Calculated properties

Calculations on SrTi4O8 in P-1 with HSE06 yield a calculated band gap of 1.6 eV. With HSE06, we obtain for PbGa₂Se₂S₂ in Cccm a calculated band gap of 2.9 eV. Calculations on ordered LaOBr₀.₂₅Cl₀.₇₅ in P4mm with HSE06 yield a calculated band gap of 5.5 eV. With HSE06, we obtain for Li3PrAs2 in P-3m1 (remark: 4f levels left out) a calculated band gap of 0.5 eV. With HSE06, we obtain for Bi5TiNbWO15 in C2 a calculated band gap of 3.1 eV. Calculations on Np2ClF5 in Immm with HSE06 yield a calculated band gap of 3.8 eV. With r²SCAN+rVV10, we obtain for CsBSe₃ in P2₁/c a calculated band gap of 2.0 eV. Calculations on Na2LaAcSe4 in P2/m with r²SCAN+rVV10 yield a calculated band gap of 2.5 eV. Calculations on Cs₂TeBr₄Cl₂ in I4/mmm with r²SCAN+rVV10 yield a calculated band gap of 2.2 eV. Calculations on NaTbF₄ in I4₁/amd with HSE06 (remark: 4f levels left out) yield a calculated band gap of 9.2 eV. With HSE06, we obtain for KSn(SO₄)F in P1̄ a calculated band gap of 4.9 eV. With r²SCAN+rVV10, we obtain for CuInGa₄Te₈ in P4̄2m a calculated band gap of 0.6 eV.